DFT-r2SCAN predicts that Zr2InAl2 (P4/mbm) has a reflectance (450 nm) of 51 %, a reflectance (550 nm) of 50 %, a reflectance (633 nm) of 49 % and a reflectance (650 nm) of 50 %.
DFT-r2SCAN gives orthorhombic Ba5GaRh2O11 (#62) a volume of 16.0 Å³ per atom.